Computed values

At the rev-vdW-DF2 level, one Mg atom on a free-standing trigonal-prismatic (1H) TaS2 monolayer lacking one S atom in the upper face and the S atom directly beneath it (remark: not checked against measurements) shows an energy barrier for passing through the monolayer from the landing site of 2.29 eV.
At the HSE06+rVV10 on r2SCAN+rVV10 geometries level, single Cr atom on S-deficient freestanding monolayer 1H-WS2, two neighbouring S atoms removed from the top surface (remark: not checked against measurements; assumes that the spin changes freely) shows an E_b(top→bottom) through the sheet, referenced to the landing site of 4.50 eV and an out-of-plane diffusion barrier across the sheet from the bottom side, from the landing site of 3.30 eV.
At the r2SCAN+rVV10 level, single Mo atom on suspended 1H-MoS2 monolayer with a nearest opposite-face pair of S vacancies at 2% biaxial tension (remark: not checked against measurements; leaving the opening costs more) shows an energy barrier for passing through the monolayer from the landing site of 1.93 eV.
At the rev-vdW-DF2 on r2SCAN+rVV10 geometries level, one Cr atom on free-standing pristine monolayer 1H-WSe2 (remark: not checked against measurements; assumes that the spin changes freely) shows an energy barrier for passing through the monolayer from the landing site of 1.99 eV.
According to r2SCAN+rVV10, an Ru adatom on suspended graphene with a double vacancy in which 4 of the edge carbons are substituted by O (remark: not checked against measurements; the atom falls into the opening, which then holds it; a hop in from further out wasn't calculated; leaving the opening costs more) has an energy barrier for passing through the monolayer from the landing site of 0.00 eV.
At the HSE06+rVV10 on r2SCAN+rVV10 geometries level, Rh adatom on free-standing single-layer 1T-PtSe2 with a V_Pt monovacancy (remark: not checked against measurements; may not be converged; a trap on the path costs more to leave; from below, a trap on the path costs more to leave; leaving the opening costs more; this method shows no barrier at that structure) shows an E_b(top→bottom) through the sheet, referenced to the landing site of -0.06 eV.
At the rev-vdW-DF2 on r2SCAN+rVV10 geometries level, single Ta atom on freestanding 1T-HfSe2 monolayer with two Se vacancies at nearest sites on opposite faces (remark: not checked against measurements; the empty opening is metastable) shows an energy barrier for passing through the monolayer from the landing site of 1.22 eV.
At the HSE06+rVV10 on r2SCAN+rVV10 geometries level, one W atom on free-standing graphene with a single C vacancy (remark: not checked against measurements; leaving the opening costs more) shows an energy barrier for passing through the monolayer from the landing site of 4.35 eV.
According to rev-vdW-DF2 on r2SCAN+rVV10 geometries, one Fe atom on defect-free freestanding single-layer 1H-MoSe2 (remark: not checked against measurements) has an energy barrier for passing through the monolayer from the landing site of 0.70 eV.
At the rev-vdW-DF2 level, one W atom on free-standing pristine monolayer 1H-NbS2 (remark: not checked against measurements) shows an energy barrier for passing through the monolayer from the landing site of 2.35 eV.
According to rev-vdW-DF2 on r2SCAN+rVV10 geometries, single Nb atom on freestanding 1T-HfSe2 monolayer with one Se vacancy in the top Se layer (remark: not checked against measurements; may not be converged) has an E_b(top→bottom) through the sheet, referenced to the landing site of 1.51 eV and an out-of-plane diffusion barrier across the sheet from the bottom side, from the landing site of 1.88 eV.
According to RPBE on r2SCAN+rVV10 geometries, one Au atom on defect-free freestanding single-layer 1H-MoS2 (remark: not checked against measurements) has an energy barrier for passing through the monolayer from the landing site of 6.89 eV.
According to rev-vdW-DF2 on r2SCAN+rVV10 geometries, isolated Na atom on a suspended pristine 1T-HfSe2 monolayer (remark: not checked against measurements; may not be converged) has an energy barrier for passing through the monolayer from the landing site of 4.06 eV.
At the r2SCAN+rVV10 level, a single Li atom on freestanding monolayer h-BN with a single B vacancy whose 3 rim atoms are exchanged for O (remark: not checked against measurements) shows an energy barrier for passing through the monolayer from the landing site of 0.94 eV.
According to r2SCAN+rVV10, single V atom on freestanding 1T-PtSe2 monolayer with one Se vacancy in the top Se layer (remark: not checked against measurements) has an E_b(top→bottom) through the sheet, referenced to the landing site of 2.54 eV and an out-of-plane diffusion barrier across the sheet from the bottom side, from the landing site of 0.14 eV.
At the r2SCAN+rVV10 level, one Ti atom on defect-free freestanding single-layer 1H-MoSe2 (remark: not checked against measurements; a trap on the path costs more to leave; assumes that the spin changes freely) shows an energy barrier for passing through the monolayer from the landing site of 0.80 eV.
According to HSE06+rVV10 on r2SCAN+rVV10 geometries, isolated Fe atom on a suspended pristine 1T-SnS2 monolayer (remark: not checked against measurements; assumes that the spin changes freely) has an energy barrier for passing through the monolayer from the landing site of 2.47 eV.
According to r2SCAN+rVV10, a single Pt atom on a free-standing 1H-MoS2 sheet one layer thick, with one S vacancy on its upper face, stretched 6% biaxially (remark: not checked against measurements) has an E_b(top→bottom) through the sheet, referenced to the landing site of 1.97 eV and an out-of-plane diffusion barrier across the sheet from the bottom side, from the landing site of 0.36 eV.
At the RPBE on r2SCAN+rVV10 geometries level, one Ru atom on free-standing monolayer 1H-MoS2 with Re in place of one Mo (remark: not checked against measurements) shows an energy barrier for passing through the monolayer from the landing site of 3.42 eV.
According to RPBE on r2SCAN+rVV10 geometries, one Cd atom on free-standing pristine monolayer 1T-ZrS2 (remark: not checked against measurements; may not be converged; assumes that the spin changes freely) has an energy barrier for passing through the monolayer from the landing site of 3.98 eV.
According to r2SCAN+rVV10, one Bi atom on free-standing monolayer 1H-WSe2 with a vacancy of one W and three of its Se neighbours (cut from the upper face) (remark: not checked against measurements; leaving the opening costs more) has an E_b(top→bottom) through the sheet, referenced to the landing site of 1.45 eV and an out-of-plane diffusion barrier across the sheet from the bottom side, from the landing site of 1.39 eV.
At the RPBE on r2SCAN+rVV10 geometries level, single W atom on freestanding 1T-HfSe2 monolayer with two Se vacancies at nearest sites on opposite faces (remark: not checked against measurements; may not be converged; the empty opening is metastable; assumes that the spin changes freely) shows an energy barrier for passing through the monolayer from the landing site of 1.17 eV.
At the rev-vdW-DF2 on r2SCAN+rVV10 geometries level, a single Zr adatom on free-standing monolayer h-BN with an H-terminated six-atom ring vacancy (6 rim atoms, one H each) (remark: not checked against measurements) shows an energy barrier for passing through the monolayer from the landing site of 0.24 eV.
At the rev-vdW-DF2 on r2SCAN+rVV10 geometries level, isolated Mo atom on defective free-standing ML 1H-WS2 (one V_S, upper S sublayer) (remark: not checked against measurements; from below, a trap on the path costs more to leave; assumes that the spin changes freely) shows an E_b(top→bottom) through the sheet, referenced to the landing site of 4.58 eV and an out-of-plane diffusion barrier across the sheet from the bottom side, from the landing site of 1.89 eV.